Calculated properties

compound	symmetry	method	result
V2Rh3Pt3	Pm	r²SCAN	nearest-neighbour V–Rh distance 2.66 angstrom; nearest-neighbour Rh–Pt distance 2.68 angstrom; nearest-neighbour V–Pt distance 2.68 angstrom
KTlZn₂Cl₈	C2/m	r²SCAN+rVV10	nearest-neighbour Zn–Cl distance 2.17 angstrom; nearest-neighbour Tl–Cl distance 2.58 angstrom; nearest-neighbour K–Cl distance 3.17 angstrom
KLiPuCl₆	P3̄1c	r²SCAN+U	nearest-neighbour Li–Cl distance 2.59 angstrom; nearest-neighbour Pu–Cl distance 2.61 angstrom; nearest-neighbour K–Cl distance 3.14 angstrom
K2TlCuBr4	Cmcm	r²SCAN+rVV10	nearest-neighbour Cu–Br distance 2.46 angstrom; nearest-neighbour K–Br distance 3.10 angstrom; nearest-neighbour Tl–Br distance 3.34 angstrom
C₂₀H₁₂N₄S₂Se₂	P2₁/c	r²SCAN+rVV10	nearest-neighbour C–H distance 1.08 angstrom; nearest-neighbour C–N distance 1.32 angstrom; C–C nearest-neighbor distance 1.37 angstrom; nearest-neighbour C–S distance 1.71 angstrom; nearest-neighbour N–Se distance 1.79 angstrom
HfMn₂	P6₃/mmc	r²SCAN	Mn–Mn nearest-neighbor distance 2.51 angstrom; nearest-neighbour Hf–Mn distance 2.98 angstrom
MoMn2GeN	P4/mbm	r²SCAN	nearest-neighbour Mn–N distance 1.97 angstrom; nearest-neighbour Mo–N distance 2.07 angstrom; nearest-neighbour Mn–Ge distance 2.59 angstrom
SrLaScO₄	I4mm	r²SCAN	nearest-neighbour Sc–O distance 2.02 angstrom; nearest-neighbour La–O distance 2.30 angstrom; nearest-neighbour Sr–O distance 2.36 angstrom
MgIrIn₄	Pmma	r²SCAN	nearest-neighbour Ir–In distance 2.64 angstrom; nearest-neighbour Mg–Ir distance 2.67 angstrom
YRu6As4	P-6m2	r²SCAN	nearest-neighbour Ru–As distance 2.41 angstrom; nearest-neighbour Y–As distance 3.02 angstrom
Cs₂AgSnCl₆	I4/mmm	r²SCAN+rVV10	nearest-neighbour Sn–Cl distance 2.61 angstrom; nearest-neighbour Ag–Cl distance 2.63 angstrom; nearest-neighbour Cs–Cl distance 3.71 angstrom
LaRh₂SnP	P4/nmm	r²SCAN	nearest-neighbour Rh–P distance 2.39 angstrom; nearest-neighbour Rh–Sn distance 2.62 angstrom; nearest-neighbour La–P distance 3.15 angstrom
BaPt₂SnAs	P2₁/m	r²SCAN	nearest-neighbour Pt–As distance 2.56 angstrom; nearest-neighbour Pt–Sn distance 2.69 angstrom; nearest-neighbour Ba–Pt distance 3.28 angstrom
Ba₂SeBr₂	R3̄m	r²SCAN+rVV10	nearest-neighbour Ba–Br distance 3.19 angstrom; nearest-neighbour Ba–Se distance 3.34 angstrom
YFe₄Ge₂	P4₂/mnm	r²SCAN	nearest-neighbour Fe–Ge distance 2.44 angstrom; nearest-neighbour Y–Ge distance 2.97 angstrom
YCu6O8Cl	Fm-3m	r²SCAN	nearest-neighbour Cu–O distance 1.91 angstrom; nearest-neighbour Y–O distance 2.30 angstrom; nearest-neighbour Cu–Cl distance 3.24 angstrom